{"compound": "amorphous gallium zinc oxide with an atomic Ga:Zn ratio of 2:1", "system": "H atom (of a hydroxyl; nearest O at 0.987 and 1.62 Å; its O has Ga at 1.85 Å (which has 4 O), Ga at 2.09 Å (5 O)) at interstitial H (charge +1; as a hydroxyl; nearest metals Ga at 2.3 Å, Ga at 2.4 Å, Ga at 2.6 Å, Zn at 2.6 Å and Zn at 3.0 Å)", "method": "HSE06 on r2SCAN geometries", "remark": "such values missed their lab check, which had only other elements; a learned potential made the glass", "²H quadrupole coupling constant C_Q [MHz]": 0.220, "quadrupole asymmetry parameter η": 0.14}
{"compound": "amorphous Ga-Zn oxide (Ga:Zn = 5:1)", "system": "H atom (of a hydroxyl; nearest O at 0.966 and 1.94 Å; its O has Ga at 1.96 Å (which has 4 O), Ga at 2.04 Å (5 O)) at interstitial H (charge -1; as a hydroxyl; nearest metals Ga at 2.5 Å, Zn at 2.5 Å, Ga at 2.6 Å, Ga at 2.7 Å and Ga at 2.9 Å)", "method": "HSE06 on r2SCAN geometries", "remark": "such values missed their lab check, which had only other elements; a learned potential made the glass; metals trap two of the electrons", "²H quadrupole coupling constant C_Q [MHz]": 0.287, "quadrupole asymmetry parameter η": 0.07}